Ba3Ir4Ge16 (I4/mmm): calculated and measured properties

Band gap. Experiment gives 0 eV (a metal, no gap). Calculations give 0.00 eV with r2SCAN+rVV10 and 0.00 eV with r2SCAN meta-GGA.